Calculated properties

Sc6CaSe8 (Fm-3m, #225); r²SCAN; electric field gradient (EFG) Vzz at calcium nuclei: 0.00 ×10²¹ V/m²; electric field gradient (EFG) Vzz at scandium nuclei: -0.31 ×10²¹ V/m²; Sc quadrupolar asymmetry parameter ηQ: 0.06; unsigned quadrupole coupling constant (QCC) of Sc: 1.67 MHz; maximum scandium nuclear quadrupole resonance (NQR) frequency: 0.358 MHz
AgCsSe (Cmcm, #63); r2SCAN+rVV10; electric field gradient (EFG) Vzz at cesium nuclei: 4.85 ×10²¹ V/m²; Cs quadrupolar asymmetry parameter ηQ: 0.56; unsigned quadrupole coupling constant (QCC) of Cs: 0.403 MHz; maximum cesium nuclear quadrupole resonance (NQR) frequency: 0.083 MHz; electric field gradient (EFG) Vzz at silver nuclei: -19.8 ×10²¹ V/m²; Ag quadrupolar asymmetry parameter ηQ: 0.18